DFT results

| crystal | system | method | remark | result |
|---|---|---|---|---|
| MgF2(110) surface | reaction Mg(CO)2* + 2 F* → Mg vacancy + MgF2(CO)2(g) at a top Mg atom (originally bonded to 5 F), surface area of 1.58 nm² per cell | HSE06-D3(BJ)//r2SCAN+rVV10 | not checked against measurements; a state may be metastable | energy required for desorption of the etch product 3.97 eV |
| ligand redistribution RhF6(g) + Al(CH3)3(g) → Rh(CH3)F5(g) + Al(CH3)2F(g) | - | transition-state theory with Eckart tunneling on ωB97M-V//ωB97X-D3(BJ) | not checked against measurements; in ωB97M-V at 300 °C it's limited by collisions, so only an upper bound; one step's saddle wasn't found in DFT; overstated, as the saddle lies below the reactants; the pair may be trapped as a complex | log10 of the ratio of reaction rate to collision rate at 100 °C in the high-pressure limit 0.0; log10 of the ratio of reaction rate to collision rate at 200 °C in the high-pressure limit 0.0; log10 of the ratio of reaction rate to collision rate at 300 °C in the high-pressure limit 0.0; log10 of the ratio of reaction rate to collision rate at 400 °C in the high-pressure limit 0.0 |